Calculated properties

Task: estimate the vdW-DF3-opt2 result for tetragonal Cs₂BaSrTe₂F₂ (P4mm) (remark: doubtful: the cell and its end members may not have kept one structure).
Answer: energy of mixing ΔE_mix (reference states: CsBaTeF and CsSrTeF, both in space group P4/nmm) 5.056 meV per atom